| Compound | Space group | Case | Functional | Number of H atoms inserted per formula unit |
|---|---|---|---|---|
| Sr2Pt2In | No. 71 | element: H | the filling of voids (a learned potential's choice of filling) | 4 |
| MgCu2-type BaPd2 | - | element: H | the filling of voids (a learned potential's choice of filling) | 0.5 |
| LuRu | No. 221 | - | the filling of voids (a learned potential's choice of filling) | 3 |